First-principles data

Compound, Case, Functional, Remark, Result
"dissociation of adsorbed SiH2I2 into adsorbed SiHI2 and H on I-covered, Si-terminated tetragonal WSi2(112) (5.6 I nm⁻²)", in-plane cell area 1.24 nm², harmonic transition-state theory on r2SCAN+rVV10//rev-vdW-DF2, "the same calculation in rev-vdW-DF2 missed its lab check on clean surfaces' barriers; the surface itself rearranges; the layer has a lower arrangement that the search missed; the barrier may be too high, as the path starts above the reactants' lowest state; the layer rearranges into a higher form than its reference, and a lower one may exist; may include a further rebuilding of the surface; a lower path, on which other bonds change too, may exist", log10 of the forward rate constant in s⁻¹ (200 °C) -13.3; log10 of the forward rate constant in s⁻¹ (300 °C) -8.8; log10 of the forward rate constant in s⁻¹ (400 °C) -5.6
the reaction CH2ICH* → CH2CH* + I* on W(110), -, harmonic transition-state theory on RPBE//rev-vdW-DF2, the saddle is mainly another motion than the bond's breaking, "log10 of the forward rate constant in s⁻¹ (200 °C) 12.0; log10 of the forward rate constant in s⁻¹ (300 °C) 12.0; log10 of the forward rate constant in s⁻¹ (400 °C) 12.0; log10 of the backward rate constant in s⁻¹ (300 °C, per site at unit coverages) -8.6"
cleavage of CF3C(O)CC(CF)O* into CC(O)CC(CF3)O* and F* on the Al/Cu-terminated (101) surface of θ-phase CuAl2, -, harmonic transition-state theory on rev-vdW-DF2, this method missed its lab check on barriers, "log10 of the forward rate constant in s⁻¹ (200 °C) 11.1; log10 of the forward rate constant in s⁻¹ (300 °C) 11.5; log10 of the forward rate constant in s⁻¹ (400 °C) 11.8; log10 of the backward rate constant in s⁻¹ (300 °C, per site at unit coverages) -8.4"
"CHN(C)CHCHN(a) → CHCHN(a) + CHNC(a), CoSi2(110), Co/Si termination", -, harmonic transition-state theory on RPBE//rev-vdW-DF2, "the surface itself rearranges; the barrier may be far too high, as the path may not begin at the reactant's lowest pose", log10 of the forward rate constant in s⁻¹ (200 °C) 8.9; log10 of the forward rate constant in s⁻¹ (300 °C) 9.7; log10 of the forward rate constant in s⁻¹ (400 °C) 10.3
HCl* → Cl* + H* on IrAl(110) (Al/Ir-terminated) with 7.8 Cl/nm² preadsorbed, in-plane cell area 1.02 nm², harmonic transition-state theory on rev-vdW-DF2, "this method missed its lab check on clean surfaces' barriers; the barrier may be too high, as the path starts above the reactants' lowest state; the layer rearranges into a higher form than its reference, and a lower one may exist", "log10 of the forward rate constant in s⁻¹ (200 °C) 3.6; log10 of the forward rate constant in s⁻¹ (300 °C) 4.9; log10 of the forward rate constant in s⁻¹ (400 °C) 5.8; log10 of the reaction probability per collision from the gas (300 °C, if the layer doesn't block it) -7.8"
the reaction Mo((CH3)3CN)2(N(CH3)2)2* → Mo((CH3)3CN)2(CH3NCH2)(N(CH3)2)* + H* on Mo(110) precovered with 5.7 CH3 per nm², 1.75 nm² cell, harmonic transition-state theory on optB88-vdW//rev-vdW-DF2, "the same calculation in rev-vdW-DF2 missed its lab check on clean surfaces' barriers; getting through the layer probably has a higher barrier; may be too fast, as any rise to the separated fragments isn't counted", "log10 of the forward rate constant in s⁻¹ (200 °C) -4.1; log10 of the forward rate constant in s⁻¹ (300 °C) -2.4; log10 of the forward rate constant in s⁻¹ (400 °C) -1.2; log10 of the reaction probability per collision from the gas (300 °C, if the layer doesn't block it) -12.0"
the reaction SiBr2I2* → SiBr2I* + I* on Mo/Si-terminated tetragonal MoSi2(110), -, harmonic transition-state theory on RPBE//rev-vdW-DF2, "the barrier may be too low, as DFT didn't follow the whole path", "log10 of the forward rate constant in s⁻¹ (200 °C) 9.5; log10 of the forward rate constant in s⁻¹ (300 °C) 10.0; log10 of the forward rate constant in s⁻¹ (400 °C) 10.3; log10 of the backward rate constant in s⁻¹ (300 °C, per site at unit coverages) 3.4; log10 of the reaction probability per collision from the gas (300 °C) 0.0"
the reaction HI* → H* + I* on Rh(111) precovered with 1.3 hfac per nm², "1.57 nm² cell, hfac: hexafluoroacetylacetonate", harmonic transition-state theory on r2SCAN+rVV10//rev-vdW-DF2, the same calculation in rev-vdW-DF2 missed its lab check on clean surfaces' barriers; the saddle is mainly another motion than the bond's breaking; the slab's lower magnetic state isn't used, "log10 of the forward rate constant in s⁻¹ (200 °C) 12.8; log10 of the forward rate constant in s⁻¹ (300 °C) 12.9; log10 of the forward rate constant in s⁻¹ (400 °C) 12.9; log10 of the backward rate constant in s⁻¹ (300 °C, per site at unit coverages) -4.5"
the reaction Si2Cl6* → 2 SiCl3* on Si-terminated IrSi(011) (axes b < a < c) precovered with 19.1 Ir per nm², 1.57 nm² cell, harmonic transition-state theory on optB88-vdW//rev-vdW-DF2, "the same calculation in rev-vdW-DF2 missed its lab check on clean surfaces' barriers; the surface itself rearranges; DFT didn't follow the whole path; the saddle is mainly another motion than the bond's breaking; may be too fast, as any rise to the separated fragments isn't counted", log10 of the forward rate constant in s⁻¹ (200 °C) 5.9; log10 of the forward rate constant in s⁻¹ (300 °C) 7.0; log10 of the forward rate constant in s⁻¹ (400 °C) 7.8
reaction SiHBr* → SiBr* + H* on Si-terminated ZrSi2(021) (axes c < a < b), -, harmonic transition-state theory on RPBE//rev-vdW-DF2, -, "log10 of the forward rate constant in s⁻¹ (200 °C) 10.5; log10 of the forward rate constant in s⁻¹ (300 °C) 10.9; log10 of the forward rate constant in s⁻¹ (400 °C) 11.2; log10 of the backward rate constant in s⁻¹ (300 °C, per site at unit coverages) 5.2"
reaction CuI* + Al* → AlI* + Cu* on Al/Cu-terminated η2-CuAl(001) (axes b < c < a), -, harmonic transition-state theory on RPBE//rev-vdW-DF2, -, "log10 of the forward rate constant in s⁻¹ (200 °C, per site at unit coverages) 5.1; log10 of the forward rate constant in s⁻¹ (300 °C, per site at unit coverages) 6.4; log10 of the forward rate constant in s⁻¹ (400 °C, per site at unit coverages) 7.3; log10 of the backward rate constant in s⁻¹ (300 °C, per site at unit coverages) 10.3"
reaction IrF6* + B* → IrF5* + BF* on Ir(111) precovered with 21.3 B per nm², in-plane cell area 1.03 nm², harmonic transition-state theory on RPBE//rev-vdW-DF2, "the surface itself rearranges; an adsorbed state may be short-lived; the search may have missed a lower arrangement of the layer; the barrier may be too low, as DFT didn't follow the whole path; only an estimate, as no saddle converged; may be too fast, as any rise to the separated fragments isn't counted", "log10 of the forward rate constant in s⁻¹ (200 °C, per site at unit coverages) -5.9; log10 of the forward rate constant in s⁻¹ (300 °C, per site at unit coverages) -2.8; log10 of the forward rate constant in s⁻¹ (400 °C, per site at unit coverages) -0.6"
reaction AlCl3* → AlCl2* + Cl* on Al-terminated RuAl(100) precovered with 2.5 Me-amd per nm², "1.61 nm² cell, Me-amd: N,N'-dimethylacetamidinate", harmonic transition-state theory on rev-vdW-DF2, "this method missed its lab check on clean surfaces' barriers; the layer rearranges into a higher form than its reference, and a lower one may exist; the barrier may be too high, as the path starts above the reactants' lowest state; the saddle has no imaginary mode on a rigid slab; may be too fast, as any rise to the separated fragments isn't counted", log10 of the forward rate constant in s⁻¹ (200 °C) 7.3; log10 of the forward rate constant in s⁻¹ (300 °C) 8.2; log10 of the forward rate constant in s⁻¹ (400 °C) 8.8
AlH(CH3)* → AlH* + CH3* on Al-terminated NiAl(100), -, harmonic transition-state theory on r2SCAN+rVV10//rev-vdW-DF2, the same calculation in rev-vdW-DF2 missed its lab check on barriers, "log10 of the forward rate constant in s⁻¹ (200 °C) 3.7; log10 of the forward rate constant in s⁻¹ (300 °C) 5.2; log10 of the forward rate constant in s⁻¹ (400 °C) 6.2; log10 of the backward rate constant in s⁻¹ (300 °C, per site at unit coverages) 3.7"
the reaction Ru(acac)2(CO)2* + O* → Ru(acac)(CO)2* + CH3C(O)2CHC(CH3)O* on Ru(10-15) precovered with 5.9 O per nm², "1.69 nm² cell, acac: acetylacetonate", harmonic transition-state theory on rev-vdW-DF2, "this method missed its lab check on clean surfaces' barriers; the layer rearranges into a higher form than its reference, and a lower one may exist; the barrier may be too high, as the path starts above the reactants' lowest state; the saddle has no imaginary mode on a rigid slab; the search may have missed a lower arrangement of the layer; DFT didn't follow the whole path; may be too fast, as any rise to the separated fragments isn't counted", "log10 of the forward rate constant in s⁻¹ (200 °C, per site at unit coverages) -11.5; log10 of the forward rate constant in s⁻¹ (300 °C, per site at unit coverages) -7.4; log10 of the forward rate constant in s⁻¹ (400 °C, per site at unit coverages) -4.6"
reaction TiCpCl3* → TiCpCl2* + Cl* on Si-terminated C54-TiSi2(111) precovered with 13.9 H per nm², in-plane cell area 1.36 nm², harmonic transition-state theory on RPBE//rev-vdW-DF2, "the surface itself rearranges; may include a further rebuilding of the surface; may be too fast, as any rise to the separated fragments isn't counted; the reactant is unbound in this method, so this means little", log10 of the forward rate constant in s⁻¹ (200 °C) -2.4; log10 of the forward rate constant in s⁻¹ (300 °C) 0.0; log10 of the forward rate constant in s⁻¹ (400 °C) 1.8
reaction HfCp(NH)* → Hf(Cp)* + NH* on Hf/N-terminated HfN(100), -, harmonic transition-state theory on r2SCAN+rVV10//rev-vdW-DF2, the same calculation in rev-vdW-DF2 missed its lab check on barriers, "log10 of the forward rate constant in s⁻¹ (200 °C) -12.7; log10 of the forward rate constant in s⁻¹ (300 °C) -8.2; log10 of the forward rate constant in s⁻¹ (400 °C) -5.1; log10 of the backward rate constant in s⁻¹ (300 °C, per site at unit coverages) 8.6"
reaction CoO(EtCp)* → CoO* + (EtCp)* on Co(0001), -, harmonic transition-state theory on r2SCAN+rVV10//rev-vdW-DF2, "the same calculation in rev-vdW-DF2 missed its lab check on barriers; the saddle has no imaginary mode on a rigid slab; its magnetic state may differ from rev-vdW-DF2's; the barrier may be far too high, as the path may not begin at the reactant's lowest pose", "log10 of the forward rate constant in s⁻¹ (200 °C) 3.6; log10 of the forward rate constant in s⁻¹ (300 °C) 5.1; log10 of the forward rate constant in s⁻¹ (400 °C) 6.2; log10 of the backward rate constant in s⁻¹ (300 °C, per site at unit coverages) 6.8"
CHCHCHC(a) → CCHCHC(a) + H(a) on the Al-terminated (10-11) face of Ni2Al3, -, harmonic transition-state theory on RPBE//rev-vdW-DF2, -, "log10 of the forward rate constant in s⁻¹ (200 °C) -3.7; log10 of the forward rate constant in s⁻¹ (300 °C) -0.7; log10 of the forward rate constant in s⁻¹ (400 °C) 1.4; log10 of the backward rate constant in s⁻¹ (300 °C, per site at unit coverages) 2.1"
elementary step SiHCl3* → SiHCl2* + Cl* on the Si termination of NbSi2(10-12) at 5.2 nm⁻² I precoverage, in-plane cell area 1.53 nm², harmonic transition-state theory on r2SCAN+rVV10//rev-vdW-DF2, the same calculation in rev-vdW-DF2 missed its lab check on clean surfaces' barriers; the surface itself rearranges, log10 of the forward rate constant in s⁻¹ (200 °C) -6.3; log10 of the forward rate constant in s⁻¹ (300 °C) -3.1; log10 of the forward rate constant in s⁻¹ (400 °C) -0.9
the reaction Al(C2H5)3* → Al(C2H5)2* + C2H5* on Al/Sc-terminated Al3Sc(111) precovered with 2.5 (MeCp) per nm², 2.03 nm² cell, harmonic transition-state theory on optB88-vdW//rev-vdW-DF2, "the same calculation in rev-vdW-DF2 missed its lab check on clean surfaces' barriers; the surface itself rearranges; the layer rearranges into a higher form than its reference, and a lower one may exist; may include a further rebuilding of the surface; may be too fast, as any rise to the separated fragments isn't counted", log10 of the forward rate constant in s⁻¹ (200 °C) -2.2; log10 of the forward rate constant in s⁻¹ (300 °C) 0.0; log10 of the forward rate constant in s⁻¹ (400 °C) 1.6
reaction Si2H6* → SiH3SiH2* + H* on Si-terminated PtSi(011) (axes b < a < c) precovered with 4.4 PF3 per nm², in-plane cell area 1.58 nm², harmonic transition-state theory on RPBE//rev-vdW-DF2, "the layer rearranges into a lower form than its reference; the layer has a lower arrangement that the search missed; the barrier may be too high, as the path starts above the reactants' lowest state; counts from the reactant's rearranged layer; the top may be too high, as its layer is in a higher form than the reactant's; the search may have missed a lower arrangement of the layer; the reactant is unbound in this method, so this means little", log10 of the forward rate constant in s⁻¹ (200 °C) -11.6; log10 of the forward rate constant in s⁻¹ (300 °C) -7.6; log10 of the forward rate constant in s⁻¹ (400 °C) -4.8
the reaction TaCp(NH)* + H* → Ta(NH)* + CpH* on N-terminated ε-TaN(10-11), -, harmonic transition-state theory on RPBE//rev-vdW-DF2, "the saddle has no imaginary mode on a rigid slab; the surface itself rearranges; the saddle is only one stage's, and another may be higher; DFT didn't follow the whole path; the saddle is mainly another motion than the bond's breaking", "log10 of the forward rate constant in s⁻¹ (200 °C, per site at unit coverages) -29.0; log10 of the forward rate constant in s⁻¹ (300 °C, per site at unit coverages) -21.7; log10 of the forward rate constant in s⁻¹ (400 °C, per site at unit coverages) -16.6; log10 of the backward rate constant in s⁻¹ (300 °C, per site at unit coverages) -4.8"
reaction Ti(HCl)(NH2)CpCl* → Ti(NH2)CpCl* + HCl* on N/Ti-terminated TiN(100), -, harmonic transition-state theory on optB88-vdW//rev-vdW-DF2, "the same calculation in rev-vdW-DF2 missed its lab check on barriers; close to its periodic image, so may depend on the cell's size; a reactant or product has no intact minimum", log10 of the forward rate constant in s⁻¹ (200 °C) 11.5; log10 of the forward rate constant in s⁻¹ (300 °C) 11.8; log10 of the forward rate constant in s⁻¹ (400 °C) 12.0